DFT results

With r2SCAN+rVV10, we obtain for a film of lanthanum oxyfluoride (101) on hexagonal cobalt (10-10) (remark: an idealized interface; this method failed its lab check) a relaxed-ion inverse interface capacitance of -0.7 m²/F and an excess equivalent oxide thickness Δt_eq with ions relaxed in the field of -0.3 angstrom.